- trigonal cesium scandium cadmium bromide (CsScCdBr₆) (space group P312), neutral Br vacancy defect, 27 atoms/cell: DFT-HSE06 calculated widest gap near the Fermi level 3.642 eV, calculated gap between filled and empty levels 0.589 eV, net spin moment of the cell 1 μB, largest spin moment on one atom 0.625 μB
- orthorhombic CuAlSTe (space group I2₁2₁2₁), Ge substitutional on Al, 1-in-8 replacement: DFT-r2SCAN lattice constant a 5.714 Å, lattice constant b 5.705 Å, lattice constant c 11.21 Å, mean distance from the doped site to its 4 nearest neighbours 2.588 Å, change in volume per atom 0.982 %